Calculated properties

| Formula | Case | Functional | Remark | Result |
|---|---|---|---|---|
| AlN (wurtzite), Ga content 8.33% and Gd content 8.33% of cation sites | cell relaxed to zero stress, single Al40Ga4Gd4N48 SQS, all units switched together via the layered hexagonal phase | HSE06 on r2SCAN+rVV10 geometries | not checked against measurements | activation barrier for ferroelectric switching 261.2 meV per formula unit |
| polar Pca2₁ phase of HfO2 with 6.25 cat.% Y and compensating vacancies on 1.56% of O sites | film orientation (001), biaxial strain -2%, one Hf30Y2O63 SQS, switching path: uniform, via Pbcm, oxygen through the cation planes | HSE06 on r2SCAN+rVV10 geometries | not checked against measurements | activation barrier for ferroelectric switching 164.6 meV per formula unit |
| wurtzite AlN with Sr on 12.5% of the cation sites and Ge on 12.5% of the cation sites | stress-free, one quasi-random Al36Sr6Ge6N48 cell, lowest unconstrained path found for polarization reversal in 48 formula units | HSE06 on r2SCAN+rVV10 geometries | not checked against measurements | activation barrier for ferroelectric switching 64.3 meV per formula unit |
| Sn-doped polar orthorhombic ZrO2 (Pca2₁) with Sn on 6.25% of cation sites | biaxially strained (0%) (001) film, single Zr30Sn2O64 SQS, coherent polarization reversal by exchange of the polar and nonpolar spacer layers | r2SCAN | not checked against measurements | activation barrier for ferroelectric switching 36.8 meV per formula unit; end-point energy difference of the switching path (final minus initial) at fixed dopant arrangement 0.0 meV per formula unit; spontaneous polarization Ps (half the switched charge along c) 48.3 μC/cm² |
| GaN (wurtzite), Mg content 8.33% and Ge content 8.33% of cation sites | unstressed, one Ga40Mg4Ge4N48 SQS, +P to −P along the lowest unconstrained path located, 48 f.u. switched | PBEsol | not checked against measurements | activation barrier for ferroelectric switching 104.0 meV per formula unit |
| polar orthorhombic (Pca21) HfO2 with Sc on 12.5% of the cation sites and W on 6.25% of the cation sites | stress-free, one quasi-random Hf26Sc4W2O64 cell, uniform polarization reversal with oxygen crossing the cation planes, through Pbcm | r2SCAN+rVV10 | not checked against measurements | activation barrier for ferroelectric switching 171.8 meV per formula unit; end-point energy difference of the switching path (final minus initial) at fixed dopant arrangement -0.9 meV per formula unit; spontaneous polarization Ps (half the switched charge along c) 71.0 μC/cm² |
| wurtzite Al0.67Sc0.33N with Mg on 4.17% of the cation sites and Si on 4.17% of the cation sites | stress-free, one quasi-random Al28Sc16Si2Mg2N48 cell, lowest unconstrained path found for polarization reversal in 48 formula units | r2SCAN | not checked against measurements | activation barrier for ferroelectric switching 59.4 meV per formula unit |
| polar Pca2₁ phase of Hf0.75Zr0.25O2 with 6.25 cat.% Sr and compensating vacancies on 3.12% of O sites | unstressed, one Hf23Zr7Sr2O62 SQS, +P to −P along the lowest unconstrained path located, 32 f.u. switched | r2SCAN | not checked against measurements | activation barrier for ferroelectric switching 27.1 meV per formula unit |
| polar Pca2₁ phase of HfO2 with 6.25 cat.% Eu and compensating vacancies on 1.56% of O sites | zero pressure, single Hf30Eu2O63 SQS realization, uniform (no nucleation or domain walls) switching through the tetragonal phase | PBEsol | not checked against measurements; the tetragonal structure is distorted | activation barrier for ferroelectric switching 65.3 meV per formula unit; end-point energy difference of the switching path (final minus initial) at fixed dopant arrangement 23.1 meV per formula unit; spontaneous polarization Ps (half the switched charge along c) 49.3 μC/cm² |
| Pca2₁ ZrO2 with 6.25% La on cation sites and 3.12% H on anion sites | zero external stress, one special quasi-random Zr30La2O62H2 cell, domain-wall-free switching with interchange of the spacer and polar layers | HSE06 on r2SCAN+rVV10 geometries | not checked against measurements | activation barrier for ferroelectric switching 54.8 meV per formula unit |
| polar Pca2₁ phase of Hf0.25Zr0.75O2 with 12.5 cat.% Sc and compensating vacancies on 3.12% of O sites | zero pressure, single Zr21Hf7Sc4O62 SQS realization, uniform (no nucleation or domain walls) switching through the tetragonal phase | r2SCAN | not checked against measurements; probably an upper bound | activation barrier for ferroelectric switching 16.6 meV per formula unit |
| ZrO2 (polar orthorhombic, Pca2_1) with Sc on 6.25% of cation sites and O-site vacancies of which 1.56% of O sites are compensating and 3.12% uncompensated | zero pressure, single Zr30Sc2O61 SQS realization, uniform (no nucleation or domain walls) switching through the tetragonal phase | HSE06 on r2SCAN+rVV10 geometries | not checked against measurements; probably an upper bound | activation barrier for ferroelectric switching 30.1 meV per formula unit |